Ba3Ni4As4 [Pmmm] by r²SCAN => electrons per atom (filled shells, Ba 5p) 6.0, band centre from the Fermi level (filled shells, Ba 5p) -13.12 eV, electrons per atom (filled shells, Ni 3d) 9.0, band centre from the Fermi level (filled shells, Ni 3d) -1.39 eV, electrons per atom (filled shells, As 4s) 1.7, band centre from the Fermi level (filled shells, As 4s) -10.88 eV